Within GW (G0W0@PBEsol), BiAsSe2Te [R3m] (on the lattice of BiSbSe2Te) is found to have a calculated Eg^dir of 0.690 eV.

Within CHGNet 0.3.0+D3(BJ) (machine-learned potential), cubic C [Fd-3m, cubic] ((001) in-plane biaxial strain of +3%) is found to have a lowest ω_opt(Γ) (< 0 if imaginary) of 1060 cm⁻¹.

Within LDA, 2H-AlN is found to have a harmonic mean of the directional hole effective masses of 0.703 m₀.

monoclinic Y2Sc3InN6 [C2/m, monoclinic] was studied in LDA, where its harmonic mean of the directional hole effective masses equals 0.505 m₀.

Within PBE+D3(BJ), trigonal Hf2ZrSSe5 [P3m1, trigonal] ((0001) in-plane biaxial strain of -1.6%) is found to have an average volume per atom of 23.3 Å³ per atom.

Within PBE+D3(BJ), trigonal Ga4Al4P7As [P3m1, trigonal] (uniaxial strain ∥ [0001]: +1%) is found to have an electron effective mass of 0.31 m₀.

Within PET-MAD-S 1.6+D3(BJ) (machine-learned potential), orthorhombic ScGaAlN3 [Imm2, orthorhombic] ((001) in-plane biaxial strain of +1%) is found to have a strain energy per atom of 3.309 meV per atom and an avg. in-plane stress (+ = tension) of 5.412 GPa.

rhombohedral Ca2TiSnO6 [R3m, rhombohedral] was studied in MACE-MPA-0 (machine-learned potential), where its average volume per atom equals 12.7 Å³ per atom.

monoclinic AuSb4 [C2/c, monoclinic] was studied in r2SCAN, where its density of electronic states g(E) within roughly 0.2 eV on either side of the Fermi level equals 0.463 states/eV per atom.

monoclinic Sc4InAl3N8 [C2/m, monoclinic] (uniaxial strain ∥ [100]: +1%) was studied in PET-OMat-S (machine-learned potential), where its strain energy per atom equals 0.796 meV per atom and its uniaxial stress (tension positive) equals 2.356 GPa.

Within PBE, tetragonal Sr2HfSnO6 [P4/mmm, tetragonal] (pressure: 1.5 GPa) is found to have a lattice parameter along the a axis of 4.121 Å, a cell parameter along the c axis of 8.185 Å, a mass density of 6.790 g/cc, a nearest-neighbor distance averaged over all atoms of 2.219 Å, a minimum first-shell coordination distance d_min of Hf of 2.054 Å and a distance from Hf to its farthest first-shell neighbor of 2.061 Å.

BAs [P63/mmc] (+0.5% biaxial strain in the (0001) plane) was studied in GFN1-xTB (tight binding), where its strain energy per atom equals 1.465 meV per atom and its avg. in-plane stress (+ = tension) equals 2.710 GPa.

delta-TiN was studied in revPBE (remark: without LO-TO splitting), where its top zone-centre optical mode equals 494 cm⁻¹.

ScCu2AlO4 [P-3m1] was studied in PBE, where its average volume per atom equals 11.7 Å³ per atom.

tetragonal NdNi2Si2 [I4/mmm, tetragonal] was studied in PBEsol, where its formation energy from the elements equals -0.81 eV/atom.

Within revPBE, trigonal SnSi2Ge3 [P3m1, trigonal] (uniaxial strain ∥ [1-100]: -1%) is found to have a calculated VBM–CBM gap of 0.00 eV.

Within PBE, a free-standing 2D crystal of B3P2N is found to have a mean 2D Young's modulus of 164.4 N/m.

Within PW91, cubic CaSrSn2O6 [Fm-3m, cubic] is found to have a ν_VRH of 0.256, a polycrystalline longitudinal sound velocity of 6.897 km/s, a speed of sound (shear waves, polycrystal) of 3.949 km/s and a Debye temperature (elastic) of 546.3 K.

hexagonal TiSiC2 [P63mc, hexagonal] was studied in r2SCAN, where its formation energy from the elements equals -0.26 eV/atom.

Within PBEsol, tetragonal PbVO3 (ISPIN = 1) is found to have a density of electronic states g(E) within roughly 0.4 eV on either side of the Fermi level of 0.356 states/eV per atom and a ΔE with respect to the FM-initialized state of -209.0 meV per V atom.

Within LAK, tetragonal RuCoAl2 [P4/mmm, tetragonal] is found to have a formation energy from the elements of -0.58 eV/atom.

Within SevenNet-l3i5 (machine-learned potential), hexagonal Sr2Cu5Cd5 [P-6m2, hexagonal] is found to have an elastic tensor component C44 of 18.64 GPa.

NaLaSn2O6 [Fm-3m] was studied in PBE, where its calculated VBM–CBM gap equals 1.31 eV.

Within PBE+D3(BJ), trigonal In4Te2SeS [P3m1, trigonal] is found to have a bulk modulus B0 of 26 GPa.